Crystal, Space group, System, Functional, Median free path (heat carriers) [nm], Median speed (heat carriers) [km/s], Median lifetime (heat carriers) [ps]
La2AgP2O, C2/m, temperature: 300 K, r2SCAN meta-GGA, 32, 2.3, 11